* fcc Ni, V_Ni^0, 27-atom host supercell: DFT (r2SCAN) electronic DOS in a window of about ±0.4 eV centered on the Fermi energy 1.151 states/eV per atom, degree of spin polarisation around E_F -74.31 %, total spin magnetic moment of the cell 18.96 μ_B, maximum atom-resolved spin moment 0.784 μ_B
* monoclinic TiNb2Ta4C7 in Cm, V_C^0 (site 7 of 7), 42-atom host supercell: DFT-PBEsol electronic DOS in a window of about ±0.4 eV centered on the Fermi energy 0.346 states/eV per atom
* orthorhombic Zn2AuMg5 in Fmmm: r²SCAN+SOC electronic DOS in a window of about ±0.4 eV centered on the Fermi energy 0.296 states/eV per atom
* rhombohedral TaTi3C2N2 in R-3m, H_i^0, 32-atom host supercell: r²SCAN+SOC electronic DOS in a window of about ±0.4 eV centered on the Fermi energy 0.345 states/eV per atom
* cubic Cu4IrTa in F-43m: DFT (r2SCAN) electronic DOS in a window of about ±0.4 eV centered on the Fermi energy 0.319 states/eV per atom
* tetragonal Co2MgP2 in I4/mmm, Fe_Co, on 1 of 10 sublattice sites: MGGAC electronic DOS in a window of about ±0.4 eV centered on the Fermi energy 0.515 states/eV per atom
* monoclinic Ni9Ti2Zr in C2/m, Mo_Ti, on 1 of 6 sublattice sites: DFT (r2SCAN) electronic DOS in a window of about ±0.4 eV centered on the Fermi energy 0.431 states/eV per atom
* orthorhombic Au3Zr in Pmmn, V_Au^0 (site 1 of 2), 32-atom host supercell: hybrid DFT (HSE06) electronic DOS in a window of about ±0.4 eV centered on the Fermi energy 0.388 states/eV per atom
* cubic Co4VZr in F-43m, Co_V^0, 24-atom host supercell: HSE12s (remark: doubtful: the cells may be in different spin or electronic states, so their differences needn't come from the stated change) electronic DOS in a window of about ±0.4 eV centered on the Fermi energy 0.426 states/eV per atom, degree of spin polarisation around E_F 22.87 %, total spin magnetic moment of the cell 35.84 μ_B, maximum atom-resolved spin moment 2.174 μ_B
* cubic Al4NbZr in F-43m: optB88-vdW electronic DOS in a window of about ±0.4 eV centered on the Fermi energy 0.424 states/eV per atom
* monoclinic Al8Mn4La in C2/m: DFT-PBEsol (remark: not the ground state) electronic DOS in a window of about ±0.4 eV centered on the Fermi energy 0.743 states/eV per atom, degree of spin polarisation around E_F -10.61 %, maximum atom-resolved spin moment 2.169 μ_B
* Ag3Cu4 in P1, neutral Ag-on-Cu antisite (next to 6 Ag and 5 Cu), 35-atom cell: DFT (r2SCAN) electronic DOS in a window of about ±0.4 eV centered on the Fermi energy 0.275 states/eV per atom
* monoclinic Mo6VNb5Si4 in C2: TASK electronic DOS in a window of about ±0.4 eV centered on the Fermi energy 0.400 states/eV per atom
* tetragonal GaNiPd in P4/nmm: DFT (r2SCAN) electronic DOS in a window of about ±0.4 eV centered on the Fermi energy 0.594 states/eV per atom
* tetragonal Ni4IrLa2Sb3 in P-4m2, V_Ni^0 (site 1 of 3), 30-atom host supercell: GAM electronic DOS in a window of about ±0.4 eV centered on the Fermi energy 0.948 states/eV per atom
* tetragonal HfY2P3 in I4/mmm, Hf_Y^0, 30-atom host supercell: DFT (r2SCAN) electronic DOS in a window of about ±0.4 eV centered on the Fermi energy 0.279 states/eV per atom
* Pd7SnP2Te2 in I4/mmm, As substituting for Te, 1 in 4: DFT (r2SCAN) (remark: doubtful: the average over energy may be far from the value at the Fermi level itself, and can even change the other way) electronic DOS in a window of about ±0.4 eV centered on the Fermi energy 0.370 states/eV per atom
* hexagonal ordered TiW0.5Mo0.5Te4 in P-6m2: vdW-DF-cx electronic DOS in a window of about ±0.4 eV centered on the Fermi energy 0.417 states/eV per atom
* orthorhombic AlCr2VB4 in Pmmm, Mn_Cr, on 1 of 8 sublattice sites: hybrid DFT (HSE06) electronic DOS in a window of about ±0.4 eV centered on the Fermi energy 0.246 states/eV per atom
* L12-ordered Pt3Co, Ti_Co, on 1 of 8 sublattice sites: hybrid DFT (HSE06) electronic DOS in a window of about ±0.4 eV centered on the Fermi energy 0.553 states/eV per atom, degree of spin polarisation around E_F 0.04 %, total spin magnetic moment of the cell 23.33 μ_B, maximum atom-resolved spin moment 2.531 μ_B
* hexagonal GaV2C in P63/mmc, Hf_Ga, on 1 of 8 sublattice sites: DFT (LDA) electronic DOS in a window of about ±0.4 eV centered on the Fermi energy 0.606 states/eV per atom
* Fe3O4 in Fd-3m, Zr substituting for Fe (4-fold site), 4.17% Zr: TASK electronic DOS in a window of about ±0.4 eV centered on the Fermi energy 0.483 states/eV per atom, degree of spin polarisation around E_F -100 %, total spin magnetic moment of the cell 106 μ_B, maximum atom-resolved spin moment 4.222 μ_B
* orthorhombic Au8ScHf5 in Amm2: DFT (r2SCAN) (remark: doubtful: the average over energy may be far from the value at the Fermi level itself, and can even change the other way) electronic DOS in a window of about ±0.4 eV centered on the Fermi energy 0.549 states/eV per atom
* anti-CdI2-type Ti2O, P_O, on 1 of 9 sublattice sites: DFT (r2SCAN) electronic DOS in a window of about ±0.4 eV centered on the Fermi energy 0.416 states/eV per atom
* triclinic Pd13Si2 in P-1: DFT-PBEsol electronic DOS in a window of about ±0.4 eV centered on the Fermi energy 0.866 states/eV per atom, Voigt–Reuss–Hill shear modulus 42.47 GPa, polycrystalline Young's modulus (Hill) 118.5 GPa, Poisson's ratio ν_H in the Hill approximation 0.396, longitudinal sound velocity v_l (polycrystalline) 4.700 km s⁻¹, polycrystalline transverse sound velocity 1.953 km s⁻¹
* TaNbRu2 in P4/mmm: MS2 electronic DOS in a window of about ±0.4 eV centered on the Fermi energy 1.048 states/eV per atom
* tetragonal Al3CuPt4Sr2 in P-4m2, Ni_Cu, on 1 of 4 sublattice sites: DFT-PBEsol electronic DOS in a window of about ±0.4 eV centered on the Fermi energy 0.485 states/eV per atom
* hexagonal ZrSc2S3 in P63/mmc, Hf_Zr, on 1 of 6 sublattice sites: r²SCAN+SOC electronic DOS in a window of about ±0.4 eV centered on the Fermi energy 0.429 states/eV per atom
* Ti2NbSn in Fm-3m, Al substituting for Sn, 1 in 8: r²SCAN+D3(BJ) electronic DOS in a window of about ±0.4 eV centered on the Fermi energy 0.735 states/eV per atom
* MgYPd2 in P4/mmm: DFT (r2SCAN) electronic DOS in a window of about ±0.4 eV centered on the Fermi energy 0.391 states/eV per atom
* cubic AlSr3O in Pm-3m: r²SCAN+D4 electronic DOS in a window of about ±0.4 eV centered on the Fermi energy 0.647 states/eV per atom
* monoclinic TaBa5N4F2 in Cm, P_N (4-fold site), on 1 of 12 sublattice sites: DFT (r2SCAN) electronic DOS in a window of about ±0.4 eV centered on the Fermi energy 0.237 states/eV per atom